When orthorhombic Rh₂Mn₂MgP₄ in Cmcm, no. 63 is calculated with r2SCAN+rVV10, the total magnetic moment per atom is 0.0 μB/atom.
We ran r2SCAN+rVV10 on monoclinic Sn₃O₂ in P2₁, no. 4 and found that its total magnetic moment per atom is 0.0 μB/atom.